Calculated properties

Within DD-PBE0 on HSE06 geometries, a pair made of a fluorine interstitial and a substitutional boron impurity at the silicon site (Fᵢ–B_{Si}) in α-quartz SiO₂ (defect charge -1, electron spin 1/2, point symmetry ~C1) is found to have a total spin population on the B atoms of 0.00 electrons, a total spin population on the F atoms of 0.00 electrons, a total spin population on the O atoms of 1.03 electrons and a total spin population on the Si atoms of -0.03 electrons. Within PBEsol on HSE06 geometries, a pair made of a substitutional nitrogen impurity at the carbon site and a substitutional boron impurity at the carbon site (N_{C}–B_{C}) in 4H-SiC (4H polytype, charge +1, spin 1/2, on the hexagonal site of C and the quasi-cubic site of C, about C1 symmetry) is found to have a total spin population on the B atoms of 0.23 electrons, a total spin population on the C atoms of 0.57 electrons, a total spin population on the N atoms of 0.01 electrons and a total spin population on the Si atoms of 0.19 electrons. Within HSE06, a pair made of a lattice vacancy and a substitutional boron atom (V_{Si}–B_{Si}) in diamond cubic Si (Fd-3m, no. 227) (q = -1, S = 1, approx. C3v) is found to have a total spin population on the B atoms of -0.01 electrons and a total spin population on the Si atoms of 2.01 electrons. Within PBEsol on HSE06 geometries, a boron interstitial (Bᵢ) in monoclinic HfO₂ (P2₁/c, no. 14) (defect charge +2, electron spin 1/2, point symmetry ~C1) (remark: this charge is never the stable one) is found to have a total spin population on the B atoms of 0.44 electrons, a total spin population on the Hf atoms of 0.20 electrons and a total spin population on the O atoms of 0.36 electrons. B on Si's site in HfSiO4 (I41/amd) (charge +1, spin 1, about C2v symmetry) was studied in DD-PBE0 on HSE06 geometries (remark: a lower, rearranged state exists), where its total spin population on the B atoms equals -0.03 electrons, its total spin population on the Hf atoms equals -0.03 electrons, its total spin population on the O atoms equals 2.06 electrons and its total spin population on the Si atoms equals 0.00 electrons. Within HSE06, a vacancy of B in BN (F-43m) (charge 0, spin 3/2, about Td symmetry) is found to have a total spin population on the B atoms of -0.05 electrons and a total spin population on the N atoms of 3.04 electrons. A pair made of a substitutional oxygen impurity at the nitrogen site and a substitutional boron impurity at the silicon site (O_{N}–B_{Si}) in beta-Si₃N₄ (P6₃/m, no. 176) (net charge -1, electron spin 1/2, host N site with 3 bonds to Si averaging 1.74 Å, symmetry close to C1) was studied in DD-PBE0 on HSE06 geometries (remark: this charge is never the stable one), where its total spin population on the B atoms equals 0.50 electrons, its total spin population on the N atoms equals 0.24 electrons, its total spin population on the O atoms equals 0.01 electrons and its total spin population on the Si atoms equals 0.26 electrons. A pair made of interstitial nitrogen and a substitutional boron impurity at the gallium site (Nᵢ–B_{Ga}) in wurtzite GaN (net charge 0, electron spin 1/2, roughly Cs local symmetry) was studied in DD-PBE0 on HSE06 geometries, where its total spin population on the B atoms equals 0.00 electrons, its total spin population on the Ga atoms equals 0.05 electrons and its total spin population on the N atoms equals 0.95 electrons. Within PBEsol on HSE06 geometries, a substitutional boron impurity at the silicon site (B_{Si}) in sinoite (Si₂N₂O) (spin-1 center in the +1 charge state, symmetry close to C1) is found to have a total spin population on the B atoms of -0.01 electrons, a total spin population on the N atoms of 1.72 electrons, a total spin population on the O atoms of 0.29 electrons and a total spin population on the Si atoms of 0.01 electrons. Within DD-PBE0 on HSE06 geometries, B on C's site next to a vacancy of C in C (Fd-3m) (charge 0, spin 1/2, about Cs symmetry) (remark: may be spin-contaminated) is found to have a total spin population on the B atoms of -0.01 electrons and a total spin population on the C atoms of 1.01 electrons.